First-principles data

Within PBEsol ΔSCF on r2SCAN+rVV10 geometries, a surface Hf atom (bonded to 6 O, and to Cl of the adsorbate; 1.4 Å below the adsorbate-free surface's top heavy atom) beside intact adsorbed SiMe2Cl2 on amorphous HfO2 with a surface OH density of 6.7 nm⁻² (adsorbed at a surface density of 0.84 × 10¹⁴ per cm²) (remark: its lab check passed, but had no case like this; one small patch, and a learned potential made the glass; at best metastable, as a reacted form is lower; a bond of the surface opens; less sure for a transition metal in a compound) is found to have a Hf 4f7/2 relative binding energy (substrate line set to zero) of 0.64 eV.
A Li–Mg defect pair (Li_i–Mg_Si) in α-quartz SiO2 (P3221, No. 154) (charge +1, spin 1, about C2 symmetry, nucleus: O with 1 Si at 1.68 Å and 1 Mg at 1.96 Å, with the most spin, mean of 2 alike) was studied in PBEsol on HSE06 geometries (remark: the ground state is unsure), where its ¹⁷O Fermi contact term equals -9.66 MHz, its axial component of the ¹⁷O hyperfine tensor, (A∥ − A_iso)/2 equals -46.6 MHz, its e²qQ/h for ¹⁷O equals -9.75 MHz and its site spin magnetisation (Voronoi-cell integration) equals 0.634 electrons.
Ru in an interstitial position in sapphire (Al2O3) (charge 0, spin 1, about S6 symmetry, nucleus: Al with 6 O at 1.84 to 1.98 Å, 3.69 Å from the atom with the most spin, mean of 6 alike) was studied in HSE06 hybrid DFT (remark: the ground state is unsure; the isotropic part lacks core polarization), where its smallest-magnitude principal component of A(²⁷Al) equals 2.60 MHz, its intermediate-magnitude principal component of A(²⁷Al) equals 2.95 MHz and its aluminum-27 A-tensor principal value with the largest magnitude equals 4.24 MHz.